1. Co2Ge in Pnma, -1.5% uniaxial strain along [100]: PET-OMat-S (machine-learned potential) cell volume per atom 11 Å^3/atom
2. TaW3Si8 in I4/mmm, #139, +1% uniaxial strain parallel to [001]: GGA-PBE cell volume per atom 14 Å^3/atom
3. cadmium chloride, free-standing 2D crystal: HSE06@PBE computed minimum direct band gap 5.288 eV
4. cubic perovskite strontium hafnate, under an applied pressure of 9 GPa: PBE0@PBE computed energy gap 6.3 eV; vs measured: SrHfO3 (cubic perovskite, Pm-3m) at ambient pressure: band gap 6.1 eV
5. Cu in Fm-3m: GGA-PBEsol ρ 9.306 g cm⁻³, nearest-neighbor distance averaged over all atoms 2.522 Å, a-axis length 3.566 Å, avg. NN distance at the Cu site (12 neighbors) 2.522 Å; vs measured: density 8960 kg/m³ (at STP), a = 3.615 Å (polycrystal, electropolished, commercial-purity copper M1, X-ray diffraction)
6. NbSnS4, sheet: GGA-PBE work function 5.8 eV
7. fluorite cadmium fluoride, (001) in-plane biaxial strain of -2.4%: GW (G₀W₀@PBE) computed energy gap 5.7 eV; vs measured: unstrained CdF2 (cubic fluorite, Fm-3m): band gap 8.0 eV
8. In2SeS in P-3m1, #164, (0001) in-plane biaxial strain of -3%: PET-OMAD-S+D3(BJ) (machine-learned potential) cell volume per atom 25 Å^3/atom
9. Ba3HfTi2O9 in Pmm2, #25: B3LYP computed minimum direct band gap 4.257 eV
10. CaZrO3 in P3m1, +1% biaxial strain in the (0001) plane: DFT-LDA static k value 19; vs measured: unstrained CaZrO3 (Pnma): static permittivity 28 (ceramic, 293 K, at 5 GHz)
11. HfZrN2 in P-3m1, #164: MACE-MPA-0 (machine-learned potential) ΔEf -1.7 eV per atom
12. epsilon-iron monosilicide in P213, #198, (111) biaxial strain, ε∥ = +2%, ε⊥ = 0: PET-MAD-S 1.6 (machine-learned potential) wavenumber of the lowest-lying optical phonon at the Brillouin zone centre (negative if imaginary) 196.9 cm⁻¹
13. HfSTe, free-standing 2D crystal, in-plane εxx = εyy = +0.5%: MACE-MPA-0 (machine-learned potential) (remark: without LO-TO splitting) ω_max(Γ) 260 cm⁻¹
14. NiRhCl6 in C2, #5: PBE+D3(BJ) ρ 3.659 g cm⁻³, nearest-neighbor distance averaged over all atoms 2.314 Å, a-axis length 5.908 Å, unit-cell edge length b 10.27 Å, unit cell dimension c 5.911 Å, conventional unit-cell parameter β 108.7 deg
15. PdAu2In3 in P3m1: GGA-PBE computed energy gap 0.0 eV
16. ruthenium tetraboride in Pnnm, #58, +2.4% uniaxial strain parallel to [100]: GGA-PBE largest B–ligand distance in the first coordination shell 2.229 Å, avg. transverse strain εT -0.831 %